Calculated properties

When vanadium incorporated on the Cr sublattice (4-fold site) in MgCr5Se8 (magnesium chromium selenide) (I-4m2) (1 in 10) is calculated with r2SCAN, the substitution energy is -0.4 eV.
When Se substituting for Bi in Bi4Ge3O12 (I-43d) (1 in 8) is calculated with SevenNet-l3i5 (machine-learned potential), the substitution energy is 2.8 eV.
When Pt incorporated on the Ni sublattice (PtNi) in Zr-Ni-Cu-Zn compound ZrNiCuZn (F-43m) (1 in 8) is calculated with r2SCAN+rVV10, the substitution energy is -1.1 eV.
We ran MACE-MPA-0+D3(BJ) (machine-learned potential) on Li incorporated on the Na sublattice (LiNa) in KNaTa2O6 (potassium sodium tantalum oxide) (Fm-3m) (1 in 4) and found that its substitution energy is 0.2 eV.